Computed values

A surface Mo atom (bonded to 10 Mo, and to Cl of the adsorbate; level with the adsorbate-free surface's top heavy atom; one of 7 alike) beside reacted SiCl4 (split into ClSi (on Mo) and 3 × Cl (on Mo)) on bare Mo(110) (coverage 0.89 per nm²) was studied in r2SCAN ΔSCF on r2SCAN+rVV10 geometries (remark: its lab check passed, but had no case like this; other products may be lower), where its core-level Mo 3d5/2 binding energy (from the Fermi level, calibrated to one measured line) equals 227.71 eV, its core-level Mo 3d5/2 binding-energy shift (relative to the substrate's own line) equals -0.19 eV, its initial-state part of the Mo 3d5/2 shift (relative to the substrate's own line) equals -0.03 eV and its final-state (screening) part of the Mo 3d5/2 shift (relative to the substrate's own line) equals -0.16 eV.